r2SCAN+rVV10 run on C3H8ClNO2 (P21/c) finished: n-type DOS effective mass = 6.6 m_e, effective conduction band density of states (300 K) = 4.2e+20 cm^-3, energy separation between the two lowest conduction bands = 0.00 eV, m_h* = 4.1 m_e, valence band DOS mass = 5.3 m_e, valence band effective density of states N_v at room temperature = 3.1e+20 cm^-3
r²SCAN run on Li2PdP2O7 (Imma) finished: n-type DOS effective mass = 6.7 m_e, effective conduction band density of states (300 K) = 4.4e+20 cm^-3, energy separation between the two lowest conduction bands = 0.24 eV, m_h* = 1.3 m_e, valence band DOS mass = 7.3 m_e, valence band effective density of states N_v at room temperature = 4.9e+20 cm^-3